DFT results

Crystal  Case  Functional  Remark  ¹¹⁹Sn isotropic hyperfine parameter [MHz]  ¹¹⁹Sn dipolar hyperfine coupling T (A∥ = a_iso + 2T) [MHz]
cassiterite (stannic oxide)  copper replacing tin, charge 0, spin 3/2, about C2v symmetry, nucleus: Sn with 6 O at 2.05 to 2.09 Å, 3.15 Å from the atom with the most spin, mean of 2 alike  DD-PBE0 on HSE06 geometries  the ground state is unsure; the isotropic part lacks core polarization  71.1  -1.15